According to SevenNet-0 (machine-learned potential), tetragonal LaCaBi (I4/mmm, no. 139) has an average volume per atom of 33.6 Å³/atom.
According to PBE+U, monoclinic Pb3Co2Si4O14 (C2, no. 5) has an average volume per atom of 12.9 Å³/atom.